cubic Ru3Rh (space group #221); DFT-PBE; D(E) averaged from about 0.4 eV below to about 0.4 eV above E_F: 1.088 states/eV per atom; Hill-averaged shear modulus G_H: 197.1 GPa; E_VRH: 484.5 GPa; highest Γ-point phonon frequency of the simulation cell: 169.0 1/cm; VRH Poisson's ratio: 0.229; aggregate compressional wave velocity V_P: 6.824 km s⁻¹
orthorhombic AgCu2Al (space group #65), Pt replacing Cu (Pt(Cu)), 1 in every 16 substituted; DFT-PBE; D(E) averaged from about 0.4 eV below to about 0.4 eV above E_F: 0.290 states/eV per atom
orthorhombic Ti3VO8 (space group #21); DFT-r2SCAN (remark: doubtful); D(E) averaged from about 0.4 eV below to about 0.4 eV above E_F: 0.181 states/eV per atom; spin polarization P close to the Fermi level: 95.78 %
tetragonal Ag3In2Sn (space group #123), Hg replacing In (Hg(In)), 1 in every 8 substituted; DFT-r2SCAN; D(E) averaged from about 0.4 eV below to about 0.4 eV above E_F: 0.317 states/eV per atom
TiTaCN (space group R3m), Bi substituting for Ta, 1 in 7; DFT-r2SCAN; D(E) averaged from about 0.4 eV below to about 0.4 eV above E_F: 0.304 states/eV per atom
cubic Laves phase HfV2, W replacing Hf (W(Hf)), 25% W doping; revTPSS; D(E) averaged from about 0.4 eV below to about 0.4 eV above E_F: 1.590 states/eV per atom
Ti3MoSi2C6 (space group C2), neutral C vacancy (site 1 of 3), 36-atom cell; DFT-PBEsol; D(E) averaged from about 0.4 eV below to about 0.4 eV above E_F: 0.469 states/eV per atom
tetragonal HfNi2Si2 (space group #139); DFT-PBEsol; D(E) averaged from about 0.4 eV below to about 0.4 eV above E_F: 0.523 states/eV per atom
trigonal SnPtSe4 (space group #164), Fe replacing Sn (Fe(Sn)), 1 in every 4 substituted; DFT (LDA) (remark: doubtful); D(E) averaged from about 0.4 eV below to about 0.4 eV above E_F: 0.317 states/eV per atom
orthorhombic Ru3Ir5 (space group #38), Cu replacing Ru (Cu(Ru)) (site 1 of 3), 8.33% Cu doping; optB88-vdW; D(E) averaged from about 0.4 eV below to about 0.4 eV above E_F: 1.013 states/eV per atom
tetragonal Ca2Cd6SiGe (space group #99), In replacing Cd (In(Cd)) (next to 6 Cd, 1 Ge and 1 Si), 8.33% In doping; DFT (LDA); D(E) averaged from about 0.4 eV below to about 0.4 eV above E_F: 0.381 states/eV per atom
Ti2MnCo (space group Fm-3m), neutral Ti vacancy, 32-atom cell; r²SCAN+rVV10; D(E) averaged from about 0.4 eV below to about 0.4 eV above E_F: 0.481 states/eV per atom
WSiC2 (space group P3m1), neutral C-on-W antisite (site 2 of 2), 32-atom cell; DFT (LDA); D(E) averaged from about 0.4 eV below to about 0.4 eV above E_F: 0.314 states/eV per atom
B4N3P (space group Cm), C substituting for N (site 2 of 3), 1 in 15; GFN1-xTB (tight binding); D(E) averaged from about 0.4 eV below to about 0.4 eV above E_F: 0.103 states/eV per atom
tetragonal Zr2Ga (space group #140); DFT (LDA); D(E) averaged from about 0.4 eV below to about 0.4 eV above E_F: 0.964 states/eV per atom
W2MoN3 (space group P-6m2), neutral Mo vacancy, under +2% of biaxial strain in the (0001) plane, 24-atom cell; DFT-PBEsol; D(E) averaged from about 0.4 eV below to about 0.4 eV above E_F: 0.459 states/eV per atom
orthorhombic ZrTi7N4 (space group #38); DFT-r2SCAN; D(E) averaged from about 0.4 eV below to about 0.4 eV above E_F: 0.473 states/eV per atom
cubic Li15Si4 (space group #220), neutral interstitial Si (Si(i)), 38-atom host supercell; PBE+D4; D(E) averaged from about 0.4 eV below to about 0.4 eV above E_F: 0.157 states/eV per atom
monoclinic NbW3S3Se4Te (space group #8); r²SCAN+D3(BJ); D(E) averaged from about 0.4 eV below to about 0.4 eV above E_F: 0.312 states/eV per atom; ΔE_mix vs. Cm W4S3Se4Te and Cm Nb4S3Se4Te: 1.784 meV per atom
Pt2Si3 (space group P63/mmc), Zn substituting for Pt, 1 in 12; DFT-PBE; D(E) averaged from about 0.4 eV below to about 0.4 eV above E_F: 0.302 states/eV per atom
tetragonal Zr2N (space group #136), Nb replacing Zr (Nb(Zr)), 25% Nb doping; DFT-PBE; D(E) averaged from about 0.4 eV below to about 0.4 eV above E_F: 0.485 states/eV per atom
orthorhombic CoNiP2 (space group #51); DFT-PBEsol; D(E) averaged from about 0.4 eV below to about 0.4 eV above E_F: 0.543 states/eV per atom
CoSn2 (space group I4/mcm), neutral Co vacancy, 24-atom cell; DFT-PBEsol; D(E) averaged from about 0.4 eV below to about 0.4 eV above E_F: 0.560 states/eV per atom; spin polarization P close to the Fermi level: -1.65 %; total spin magnetic moment of the cell: 0.553 Bohr magnetons; maximum site-projected spin moment: 0.142 Bohr magnetons
hexagonal TiNbAlC (space group #187), Sn replacing Al (Sn(Al)) (next to 6 Al and 6 Ti), 25% Sn doping; DFT-PBE; D(E) averaged from about 0.4 eV below to about 0.4 eV above E_F: 0.364 states/eV per atom